trigonal Ca3Li2Mg2P4 in P-3m1
functional: HSE06 hybrid DFT
calculated electronic band gap: 1.91 eV

C4H4Cl2 in P-1, at 4.5 GPa
functional: HSE06+D3
calculated electronic band gap: 3.06 eV